Computed values

According to r2SCAN on HSE06 geometries, a substitutional Ir impurity at the Al site in α-Al2O3 (R-3c, rhombohedral) (charge +2, spin 1, about C1 symmetry, nucleus: Al with 6 O at 1.81 to 2.04 Å, 2.89 Å from the atom with the most spin) (remark: the isotropic part lacks core polarization) has a ²⁷Al isotropic hyperfine coupling constant of 7.48 MHz and a ²⁷Al anisotropic hyperfine constant b (A∥ = a + 2b) of 1.16 MHz.
According to DD-PBE0 on HSE06 geometries, a substitutional Ge impurity at the Al site neighboring a vacant Al site in wurtzite AlN (P63mc, hexagonal) (charge -1, spin 1/2, about Cs symmetry, nucleus: Al with 4 N at 1.89 to 1.91 Å, 2.79 Å from the atom with the most spin) (remark: the isotropic part lacks core polarization) has a ²⁷Al isotropic hyperfine coupling constant of 2.85 MHz and a ²⁷Al anisotropic hyperfine constant b (A∥ = a + 2b) of 0.37 MHz.